Task: estimate the r²SCAN result for AgAlO2 (C2/m).
Answer: D$_{calc}$ 4.74 g cm⁻³, decomposition energy ΔE$_d$ (compound minus competing phases) 160 meV atom⁻¹ and E$_{coh}$ per atom 5.06 eV per atom

Q: What does r²SCAN give for TiIn$_2$Sn (Pmn2$_1$)?
A: The ΔE$_f$ is -0.19 eV per atom.

Task: estimate the r²SCAN result for the (210) surface of iron mononitride (P4$_2$/mnm) (remark: perhaps lowered by a distortion).
Answer: specific surface energy 1.72 J m⁻²

Q: What does r²SCAN+rVV10 give for KNa$_2$BiO$_4$ (P2/c)?
A: The D$_{calc}$ is 5.01 g cm⁻³, the decomposition energy ΔE$_d$ (compound minus competing phases) is 39 meV atom⁻¹ and the E$_{coh}$ per atom is 3.64 eV per atom.

Q: What does r²SCAN+rVV10 give for Sc$_2$SnSiSe$_6$ (P$\bar{1}$)?
A: The mean atomic volume is 25.4 A^3/atom.

Q: What does r²SCAN give for LiNd2OsO6 (P21/c)?
A: The D$_{calc}$ is 7.96 g cm⁻³ and the decomposition energy ΔE$_d$ (compound minus competing phases) is -38 meV atom⁻¹.

Task: estimate the PBEsol result for MgCoN (P4$_2$/mmc).
Answer: mean atomic volume 11.5 A^3/atom

Task: estimate the r²SCAN result for calcium selenate (P$\bar{4}$3m).
Answer: mean atomic volume 14.8 A^3/atom